First-principles data

Within PET-OMat-S (machine-learned potential), a neutral arsenic vacancy (site 2 of 3) in monoclinic Y6PAs5 (C2/m, No. 12) (36-atom host supercell, chemical potentials taken from the elemental phases) is found to have a defect formation energy of 3.0 eV. A neutral gallium vacancy in tetragonal Pt5GaP (P4/mmm, No. 123) (28-atom host supercell, chemical potentials taken from the elemental phases) was studied in DFT-PBEsol, where its defect formation energy equals 2.6 eV. Within MACE-MPA-0 (machine-learned potential), a neutral lead vacancy in a sheet of BaPbI (24-atom host supercell, chemical potentials taken from the elemental phases) is found to have a defect formation energy of 0.5 eV. Neutral antisite gallium on the indium sublattice (site 1 of 4) in monoclinic In4Ga4Se5Te3 (Pm, No. 6) (32-atom host supercell, chemical potentials taken from the elemental phases) was studied in PET-OMat-S+D3(BJ) (machine-learned potential), where its defect formation energy equals -0.1 eV. A neutral aluminum vacancy (site 2 of 4) in monoclinic TiAl7 (C2/m, No. 12) (32-atom host supercell, Al-rich regime) was studied in DFT-r2SCAN, where its defect formation energy equals 0.8 eV. A neutral lanthanum self-interstitial in tetragonal La4Pt (I4/m, No. 87) (25-atom host supercell, Pt-rich regime) was studied in DFT-PBEsol, where its defect formation energy equals 1.1 eV. Neutral antisite indium on the platinum sublattice (8-fold site) in hexagonal BaPt4In6 (P-6m2, No. 187) (33-atom host supercell, chemical potentials taken from the elemental phases) was studied in DFT-PBEsol, where its defect formation energy equals 1.1 eV. Neutral antisite silver on the indium sublattice in monoclinic AuAg6In2 (C2/m, No. 12) (36-atom host supercell, chemical potentials taken from the elemental phases) was studied in DFT-r2SCAN, where its defect formation energy equals 0.2 eV.